Calculated properties

When SnPb (space group R-3m) is calculated with DFT (LDA), the heat of formation is 0.03 eV atom⁻¹.
When Ca3CS (space group Pm-3m) is calculated with PBEsol+D3(BJ), the heat of formation is -0.62 eV atom⁻¹.